First-principles data

The reaction Mg(NMe3)2* + 2 Cl* → Mg vacancy + MgCl2(NMe3)2(g) at a top Mg atom (originally bonded to 5 Cl) on (10-14) facet of MgCl2 (1.56 nm² cell) was studied in RPBE//r2SCAN+rVV10 (remark: not checked against measurements; a state may be metastable), where its energy to desorb the etch product equals 0.00 eV.
An In atom (bonded to 5 O; 3.97 Å from the defect) at interstitial H (charge -1; as a hydroxyl; nearest metals In at 2.4 Å, In at 2.5 Å, In at 2.6 Å, In at 2.7 Å and In at 2.9 Å) in amorphous oxide with a metal composition of In:Ga:Zn = 10:1:1 was studied in HSE06 on r2SCAN geometries (remark: such values missed their lab check, which had only other elements; a learned potential made the glass; the structure isn't a minimum in HSE06; it may ionize in a larger cell; metals trap two of the electrons, and in HSE06 such forms are almost never as stable as charge +1; includes a lasting rearrangement of the glass), where its C_Q(¹¹⁵In) equals -162 MHz.
The etch step *Ga + *AsH2 + HCl(g) → *Ga-Cl + AsH3(g) (HCl turning AsH2 into AsH3; once the site has reacted with 1 HCl) on GaAs(110), with one OH on each top Ga and one H on each top As (1.35 nm² cell) was studied in r2SCAN+rVV10 (remark: not checked against measurements; a better way to the gas may need less; a surface atom is also pulled from its site; the surface is metastable, as it has a lower form), where its energy change on desorption of the gaseous product equals 0.15 eV.
Within r2SCAN+rVV10, MoCl5 adsorbed on a full inhibitor layer of acetic acid (bound by AcOH + OH* → C2H3O2* + H2O; 3.4 per nm²) on amorphous SiO2 with 4.1 OH per nm² (1.45 nm² cell) (remark: one patch of a glass that a learned potential made; the slab has a lower form) is found to have a minimum interatomic distance between Mo of the adsorbed molecule and O of the inhibitor layer of 2.13 Å, a Mo height of the precursor above the pristine layer's top heavy atom of 0.5 Å and a net Bader charge of the adsorbed molecule of -0.12 e.
Within transition-state theory on optB88-vdW//r2SCAN+rVV10, the reaction Ru(tmm)(CO)3 → Ru(tmm)(CO)2* + CO (Ru(tmm)(CO)3 = tricarbonyl(trimethylenemethane)ruthenium) at a full inhibitor layer of butylphosphonic acid (bound by BuPO3H2 + OH* → PC4H10O3* + H2O; 3.3 per nm²) on amorphous HfO2 with 6.7 OH per nm² (1.19 nm² cell, gas at 10 Pa) (remark: not checked against measurements; a higher saddle may lie on the way; an unconfirmed saddle; an upper limit; assumes that the by-product leaves freely; one patch of a glass that a learned potential made; the final products' energy is unknown; with estimated vibrations) is found to have a log10(net TOF / s⁻¹) at 150 °C, without competing reactions of -29.6, a log10(net TOF / s⁻¹) at 250 °C, without competing reactions of -24.1 and a log10(net TOF / s⁻¹) at 350 °C, without competing reactions of -20.3.
a Si_3≡C• defect near the interface of SiO2 on the polar faces of 4H-SiC (0.8 Å into the 4H-SiC from interface 2, the C face, (000-1), of 4H-SiC against SiO2, total charge 0, reaction: C• + H2 → C-H + H) was studied in r2SCAN+rVV10 (remark: one path at one site in one model; the H2 is bound to the site; the released atom ends up bonded, not free; the start is hardly a minimum; the same calculation in HSE06 missed its lab check), where its forward reaction barrier equals 0.00 eV and its ΔE = E_final − E_initial equals -0.90 eV.
Within r2SCAN, interstitial hydrogen in amorphous indium gallium zinc oxide (In:Ga:Zn = 3:1:2) (charge +1, as a hydroxyl whose O is bonded to Zn at 2.01 Å, In at 2.18 Å, In at 2.36 Å, with the next O 2.26 Å from H) (remark: a learned potential made the glass; this method's wavenumbers just missed their lab check) is found to have a ν_O-H (harmonic) of 3718 1/cm, a length of the O–H bond of 0.967 Å and a net charge on H by Bader partitioning of 0.57 e.
Within PBE0-D3(BJ)//ωB97X-D3(BJ), an intermediate of the gas-phase silylation Pt(MeCp)(CH3)3 + SiH2Cl2 → Pt(SiHCl2)(MeCp)(CH3)2 + CH4 (singlet, whose only reacting bonds are the old Pt-C and the new Pt-Si) (remark: not checked against measurements) is found to have an enthalpy at 298 K with respect to the infinitely separated reactants of 80.9 kJ mol⁻¹.
Within rev-vdW-DF2//r2SCAN+rVV10, the reaction C2H3O2* + H2 → AcOH + H* at a full inhibitor layer of acetic acid (bound by AcOH + OH* → C2H3O2* + H2O; 4.5 per nm²) on hydroxylated monoclinic ZrO2(-111) facet bearing 4.5 bridging OH groups per square nanometer (1.33 nm² cell) (remark: r2SCAN+rVV10 missed its lab check on layers' densities and losses; an unconfirmed saddle) is found to have an activation barrier relative to the adsorbed state of 1.10 eV and a ΔE‡ relative to the separated reactants of 0.92 eV.
Within r2SCAN+rVV10//rev-vdW-DF2, atomic Cl overlayer on the Al-Co co-terminated (110) face of CoAl (0.91 nm² cell) (remark: not checked against measurements; the slab's lower magnetic state isn't used) is found to have an E_f per adsorbate at 1.1 nm⁻² (average, referenced to Cl2(g)) of -2.68 eV, an E_f per adsorbate at 3.3 nm⁻² (average, referenced to Cl2(g)) of -2.73 eV, an E_f per adsorbate at 4.4 nm⁻² (average, referenced to Cl2(g)) of -2.77 eV, an E_f per adsorbate at 6.6 nm⁻² (average, referenced to Cl2(g)) of -2.48 eV, an E_f per adsorbate at 7.7 nm⁻² (average, referenced to Cl2(g)) of -2.35 eV and an E_f per adsorbate at 8.8 nm⁻² (average, referenced to Cl2(g)) of -2.29 eV.
The reaction MoCl5 → MoCl4* + Cl* at a full inhibitor layer of butylamine (bound by BuNH2 → C4H10N* + ½ H2; 5.9 per nm²), less one molecule per cell, on clean Mo(110) (1.54 nm² cell, gas at 10 Pa) was studied in transition-state theory on rev-vdW-DF2//r2SCAN+rVV10 (remark: not checked against measurements; from a constrained structure, not a true saddle; the adsorbed precursor is ionized, so this holds only at about one per cell; the rate leaves out the wait in a deeper state, so may be far too fast; the top may be a constrained point on the way into the layer; with estimated vibrations), where its log10 of the forward rate constant from the adsorbed state (s⁻¹) at 400 °C equals 6.0.
F substituting for C (F_C) in 4H-CSi (in its lowest form at each charge) was studied in HSE06 (remark: it may have changed its form; not checked against measurements), where its (+1/0) charge transition level above the VBM at -2% biaxial strain in the (001) plane equals 2.589 eV.